{"compound": "Ga4SeS3", "space_group": "P3m1", "system": "+1.2% biaxial strain in the (0001) plane", "method": "PET-OMAD-S+D3(BJ) (machine-learned potential)", "energy relative to the unstrained cell [meV/atom]": 2.583, "mean in-plane stress, positive in tension [GPa]": 1.595}
{"compound": "tetragonal CuAlSiSe4", "space_group": "I-4", "method": "GGA-PBE", "bulk modulus [GPa]": 41}